According to GGA-PBEsol, the (100) surface of PtNiSi2 in Pmn21 (3.5 Å film) has an average nearest-neighbor distance of 2.352 Å, a distance between the top and bottom atomic planes of the slab of 2.580 Å and a minimum distance between any two atoms of 2.352 Å. According to GGA-PBE, a two-dimensional (2D) nanosheet of MoReS8V2 has an average nearest-neighbor distance of 2.361 Å, a thickness t measured between outermost atomic centres of 3.049 Å, an a of 6.319 Å, a cell length b of 10.99 Å, an avg. distance from Mo to its 6 NNs of 2.399 Å and an avg. distance from V to its 6 NNs of 2.356 Å. At the GGA-PBE level, the (100) surface of beta-Sn in I41/amd (5.9 Å film) shows an average nearest-neighbor distance of 2.958 Å, a distance between the top and bottom atomic planes of the slab of 2.681 Å and a minimum distance between any two atoms of 2.958 Å. According to r²SCAN, the (110) surface of ordered Rb0.5Na0.5F in P4/mmm, tetragonal (5.3 Å thick film) has an average nearest-neighbor distance of 2.411 Å, a distance between the top and bottom atomic planes of the slab of 3.134 Å and a minimum distance between any two atoms of 2.164 Å.